First-principles data

| Crystal | Symmetry | Method | Result |
|---|---|---|---|
| MgHg₂Zn₂Se₅ | Imm2 | DFT-PBEsol | Voigt–Reuss–Hill shear modulus 18.53 GPa; E_VRH 50.00 GPa; ν_VRH 0.349; longitudinal wave speed c_L in a polycrystal 3.601 km s⁻¹; polycrystalline shear wave velocity 1.732 km s⁻¹ |
| MgBePH | P3m1 | rSCAN | ΔE_f -0.41 eV atom⁻¹ |
| CsLiH₂ | R3m | DFT-HSE06 | calculated band-gap energy 3.34 eV |
| ZrSSe | P3m1 | PET-MAD-S 1.6+D3(BJ) (machine-learned potential) | atomic volume 24.1 Å^3/atom |